Calculated properties

Hg2Zn4TeSSe4 (C2) / optB88-vdW (remark: doubtful: it includes the strain energy of another functional's geometry) / mixing energy relative to HgZn2SSe2 and HgZn2TeSe2 in the Imm2 structure: 0.115 meV/atom